Within r2SCAN+rVV10, the reaction Si-N + H2S → Si-SH + H-N of one molecule with one Si-N bond in Si2N2O glass (at one 1.72 Å bond picked for a low transition state, with the attacked Si bonded to 1 O and 3 N, and the leaving N to 3 Si at angles of 87° and 122° to the bond, in the product) (remark: a learned potential made the glass; the attacked bond doesn't fully break) is found to have a separation between the Si under attack and the departing N of 1.86 Å, a distance of the molecule's sulfur atom from the attacked silicon atom of 2.28 Å, a distance d(S–H) between the molecule's S and the H being transferred of 2.31 Å and a leaving N–transferred H separation of 1.04 Å.